Computed values

With GGA-PBEsol, we obtain for ε-indium sulfide (+3% biaxial strain parallel to (11-20)) a relative change in the (11-20) interplanar spacing of -2.955 %.
With GGA-PBEsol, we obtain for Ti5Ge3 in P63/mcm (-2% biaxial strain parallel to (11-20)) a relative change in the (11-20) interplanar spacing of 1.343 %.
Calculations on CoCu in P-6m2 (-0.8% biaxial strain parallel to (11-20)) with GGA-PBEsol yield a relative change in the (11-20) interplanar spacing of 0.744 %.
With GGA-PBE, we obtain for HfMoN2 in P-6m2 (+1.2% biaxial strain in the (11-20) plane) a relative change in the (11-20) interplanar spacing of -0.781 %.
With DFT-LDA, we obtain for CuIn2GeO6 in P-6m2 (-3% biaxial strain parallel to (11-20)) a relative change in the (11-20) interplanar spacing of 5.647 %.
Calculations on w-aluminum nitride (-3% biaxial strain parallel to (11-20)) with GGA-PBE yield a relative change in the (11-20) interplanar spacing of 2.178 %.
With GGA-PBEsol, we obtain for AgPd2AuIn2 in P3m1 (-0.8% biaxial strain parallel to (11-20)) a relative change in the (11-20) interplanar spacing of 0.864 %.
With GGA-PBEsol, we obtain for Ni6AuHg in P-6m2 (+0.75% biaxial strain in the (11-20) plane) a relative change in the (11-20) interplanar spacing of -0.788 %.
Calculations on ScInAl2O6 in R3 (+2% biaxial strain in the (11-20) plane) with GGA-PBEsol yield a relative change in the (11-20) interplanar spacing of -1.398 %.
With GGA-PBEsol, we obtain for Sn5SiGe6 in P3m1 (+2% biaxial strain parallel to (11-20)) a relative change in the (11-20) interplanar spacing of -1.321 %.
With GGA-PBEsol, we obtain for 4H-silicon in P63/mmc (+2% biaxial strain parallel to (11-20)) a relative change in the (11-20) interplanar spacing of -0.951 %.
Calculations on PdCo5 in P-6m2 (+2.4% biaxial strain in the (11-20) plane) with GGA-PBE yield a relative change in the (11-20) interplanar spacing of -1.705 %.
With GGA-PBEsol, we obtain for Ti2CO in R-3m (+2% biaxial strain parallel to (11-20)) a relative change in the (11-20) interplanar spacing of -1.217 %.
Calculations on Ag9InSn2 in P-6m2 (+1.2% biaxial strain parallel to (11-20)) with GGA-PBE yield a relative change in the (11-20) interplanar spacing of -1.585 %.
Calculations on hcp nickel in P63/mmc (-0.8% biaxial strain parallel to (11-20)) with GGA-PBEsol yield a relative change in the (11-20) interplanar spacing of 0.754 %.
Calculations on manganese bismuth in P63/mmc (-0.75% biaxial strain parallel to (11-20)) with DFT-LDA yield a relative change in the (11-20) interplanar spacing of 0.629 %.
Calculations on beta-silicon nitride (+0.8% biaxial strain parallel to (11-20)) with GGA-PBEsol yield a relative change in the (11-20) interplanar spacing of -0.595 %.
Calculations on LaFeNi4 in P-6m2 (+2.4% biaxial strain parallel to (11-20)) with GGA-PBEsol yield a relative change in the (11-20) interplanar spacing of -2.232 %.
Calculations on ordered Cd0.5Zn0.5O in R3m (-0.5% biaxial strain parallel to (11-20)) with GGA-PBE yield a relative change in the (11-20) interplanar spacing of 0.573 %.
With GGA-PBEsol, we obtain for hafnium carbide in R3m (-1.2% biaxial strain parallel to (11-20)) a relative change in the (11-20) interplanar spacing of 1.726 %.
Calculations on HfTiMoN3 in P3m1 (-3% biaxial strain parallel to (11-20)) with GGA-PBEsol yield a relative change in the (11-20) interplanar spacing of 3.357 %.
With GGA-PBEsol, we obtain for manganese telluride in P63/mmc (+1.5% biaxial strain parallel to (11-20)) a relative change in the (11-20) interplanar spacing of -0.926 %.
Calculations on barium antimonate in P-31m (-2.4% biaxial strain parallel to (11-20)) with GGA-PBEsol yield a relative change in the (11-20) interplanar spacing of 1.943 %.
Calculations on PdTeSe in P3m1 (-1% biaxial strain parallel to (11-20)) with PBE+D3(BJ) yield a relative change in the (11-20) interplanar spacing of 1.054 %.
With GGA-PBE, we obtain for Ga3Al2InN3P3 in P31m (+3% biaxial strain parallel to (11-20)) a relative change in the (11-20) interplanar spacing of -1.898 %.